cadmium impurity at the CSL Σ5 (210)[001] symmetric tilt boundary in fcc aluminum, solute swapped for an Al atom 2.0 Å from the plane of the boundary, one per 0.89 nm² of boundary area; r2SCAN (remark: this method missed its lab check); segregation energy relative to a substitutional site in bulk Al (negative = favorable segregation) -0.33 eV
TiI4 adsorbed on Si-terminated C54-TiSi2(111) precovered with 8.8 Si per nm², 1.36 nm² cell; r2SCAN+rVV10//rev-vdW-DF2 (remark: the same calculation in rev-vdW-DF2 missed its lab check on clean surfaces; an adsorbed state may be short-lived); adsorption energy difference from the bare surface (positive if weaker) 0.51 eV
NH2O⁻-induced splitting of SiH2(GeH3)-GeH3 (SiGe model cluster) at its Si–Ge bond under aqueous conditions, plus 3 explicit H2O, etchant conc. 1 M, proceeding associatively; r2SCAN-D4/SMD//B3LYP-D4 (remark: this method missed its lab check; the change with temperature is unreliable; ωB97M-V's barriers for Ge and SiGe are far above those from measured etch rates); lg(k/s⁻¹) per bond from Eyring theory at 80 °C and c(etchant) = 1 mol/L 3.1
bixbyite In2O3 (Ia-3, #206), point defect As_O, charge state +1; r2SCAN; q_Bader(In) for one atom 3.3 Å from the defect center 1.94 e; q_Bader(In) for one atom 3.4 Å from the defect center 1.93 e; mean QTAIM charge q(O) of 2 atoms 3.4 Å from the centre of the defect -1.27 e; mean QTAIM charge q(O) of 3 atoms 3.5 Å from the centre of the defect -1.28 e; q_Bader(In) for one atom 3.5 Å from the defect center 1.93 e; q_Bader(O) for one atom 3.9 Å from the defect center -1.27 e